Calculated properties

monoclinic Bi$_2$O$_5$Sr$_2$ [P2$_1$/m, #11] / DFT-r2SCAN / calculated VBM–CBM gap: 2.68 eV